Simulation summary

As₂WTe₃ in P3̄m1, on the lattice of As2SbTe3; MS2; near-Fermi-level density of states (DOS, window half-width ≈ 0.4 eV) 0.657 states/eV per atom
WRu₆Al₅ in Cmmm; optB86b-vdW; near-Fermi-level density of states (DOS, window half-width ≈ 0.4 eV) 0.535 states/eV per atom
Si₅C in P2/m; GFN1-xTB (tight binding); near-Fermi-level density of states (DOS, window half-width ≈ 0.4 eV) 0.177 states/eV per atom
Cu₁₀AlCo in P6̄2m; r²SCAN; near-Fermi-level density of states (DOS, window half-width ≈ 0.4 eV) 0.446 states/eV per atom; spin polarization ratio near the Fermi energy -36.33 %; maximum atom-resolved spin moment 1.950 μ_B
W₃GaC₂ in P6₃/mmc, at 4 GPa; OFR2; near-Fermi-level density of states (DOS, window half-width ≈ 0.4 eV) 0.606 states/eV per atom
ScFeSb in P6₃mc, spins ferromagnetic; DFT-LDA; near-Fermi-level density of states (DOS, window half-width ≈ 0.4 eV) 1.097 states/eV per atom; spin polarization ratio near the Fermi energy -42.15 %; maximum atom-resolved spin moment 1.350 μ_B
ZrSn₃S₇Te in P3m1, +0.8% uniaxial strain along [1-100]; rev-vdW-DF2; near-Fermi-level density of states (DOS, window half-width ≈ 0.4 eV) 0.212 states/eV per atom; E(ε) − E(0) 0.392 meV per atom; uniaxial tensile stress (negative in compression) 0.681 GPa
Mo3ReSe4Te4 in Pm; rev-vdW-DF2; near-Fermi-level density of states (DOS, window half-width ≈ 0.4 eV) 0.268 states/eV per atom
Mo₃VSe₃Te₅ in P3m1; r²SCAN+rVV10; near-Fermi-level density of states (DOS, window half-width ≈ 0.4 eV) 0.129 states/eV per atom; spin polarization ratio near the Fermi energy 21.52 %; maximum atom-resolved spin moment 1.181 μ_B
PtCoSi₄ in R3̄m; WC; near-Fermi-level density of states (DOS, window half-width ≈ 0.4 eV) 0.227 states/eV per atom
Sr3Zn6Al3PbGe2 in Fmm2; GGA-PBEsol; near-Fermi-level density of states (DOS, window half-width ≈ 0.4 eV) 0.272 states/eV per atom
Co4IrNiAl6 in P4mm; r²SCAN (remark: doubtful); near-Fermi-level density of states (DOS, window half-width ≈ 0.4 eV) 0.317 states/eV per atom; spin polarization ratio near the Fermi energy 22.14 %; maximum atom-resolved spin moment 0.768 μ_B
CrIr in P4/mmm; DFT-LDA; near-Fermi-level density of states (DOS, window half-width ≈ 0.4 eV) 1.080 states/eV per atom; maximum atom-resolved spin moment 0.000 μ_B
ordered Hf₀.₂₅Ti₀.₂₅Zr₀.₅Te₂ in C2; HLE17; near-Fermi-level density of states (DOS, window half-width ≈ 0.4 eV) 0.403 states/eV per atom
VZr5C6 in C2/m; rMS-RPBEl; near-Fermi-level density of states (DOS, window half-width ≈ 0.4 eV) 0.267 states/eV per atom
TaW3S5Te3 in P3m1; r²SCAN; near-Fermi-level density of states (DOS, window half-width ≈ 0.4 eV) 0.208 states/eV per atom
CaMg₃Hf₄Co₆ in Pm; HISS (remark: doubtful: the average over energy may be far from the value at the Fermi level itself, and can even change the other way); near-Fermi-level density of states (DOS, window half-width ≈ 0.4 eV) 0.480 states/eV per atom
Ti₃TaSe₈ in P3̄m1; GFN1-xTB (tight binding) (remark: doubtful: it relaxed to a cell whose proportions differ from the given one's by over 8%); near-Fermi-level density of states (DOS, window half-width ≈ 0.4 eV) 1.375 states/eV per atom
Sc₆Ru₄FeCo in P4/mmm; PBEsol+SOC; near-Fermi-level density of states (DOS, window half-width ≈ 0.4 eV) 0.881 states/eV per atom; maximum atom-resolved spin moment 1.703 μ_B; largest magnitude of the atomic orbital moment μ_L 0.082 μ_B
CdFe₃N₄ in Pc, on the lattice of MnFe3N4; GGA-PBEsol; near-Fermi-level density of states (DOS, window half-width ≈ 0.4 eV) 0.553 states/eV per atom
CrNi₂Al₃ in P4/mmm, +2% biaxial strain in the (001) plane; BEEF-vdW (remark: not the ground state); near-Fermi-level density of states (DOS, window half-width ≈ 0.4 eV) 0.552 states/eV per atom; maximum atom-resolved spin moment 2.172 μ_B
Pt₄Ni₃Sn in I4/mmm, spins ferromagnetic; HSE; near-Fermi-level density of states (DOS, window half-width ≈ 0.4 eV) 0.337 states/eV per atom; spin polarization ratio near the Fermi energy -41.81 %; maximum atom-resolved spin moment 1.249 μ_B
Mn₂Rh₅Cu in I4/mmm, at 12 GPa; r²SCAN (remark: not the ground state); near-Fermi-level density of states (DOS, window half-width ≈ 0.4 eV) 1.040 states/eV per atom; spin polarization ratio near the Fermi energy -0.73 %; maximum atom-resolved spin moment 3.500 μ_B
ordered In₀.₆₂₅Ga₀.₃₇₅P in C2/m; DFT-LDA (remark: doubtful); near-Fermi-level density of states (DOS, window half-width ≈ 0.4 eV) 0.463 states/eV per atom
InSnBi in P4̄3m; r²SCAN (remark: doubtful); near-Fermi-level density of states (DOS, window half-width ≈ 0.4 eV) 0.547 states/eV per atom
Mo₃Co₄Ni₅ in P4/mmm, -2.25% uniaxial strain along [110]; DFT-LDA; near-Fermi-level density of states (DOS, window half-width ≈ 0.4 eV) 1.268 states/eV per atom
Pt₃Ir₂Al in Cmmm; optB88-vdW; near-Fermi-level density of states (DOS, window half-width ≈ 0.4 eV) 1.067 states/eV per atom
Sc₃Ti₅C₈ in R3̄m, on the lattice of Sc3Ti5N8; GGA-PBEsol; near-Fermi-level density of states (DOS, window half-width ≈ 0.4 eV) 0.328 states/eV per atom
TaNb₂ReS₈ in P6̄m2; MS1; near-Fermi-level density of states (DOS, window half-width ≈ 0.4 eV) 0.612 states/eV per atom
CrAg₃Te₄ in Ima2; r²SCAN; near-Fermi-level density of states (DOS, window half-width ≈ 0.4 eV) 0.581 states/eV per atom; spin polarization ratio near the Fermi energy 31.01 %; maximum atom-resolved spin moment 3.348 μ_B; ΔE relative to the P4̄3m configuration 9.136 meV per atom
Ce2PdPt5Al4 in Cmmm; GGA-PBEsol (remark: doubtful); near-Fermi-level density of states (DOS, window half-width ≈ 0.4 eV) 1.817 states/eV per atom
ordered PbZn₁.₅Hg₀.₅Te₃ in C2/m; vdW-DF-cx; near-Fermi-level density of states (DOS, window half-width ≈ 0.4 eV) 0.270 states/eV per atom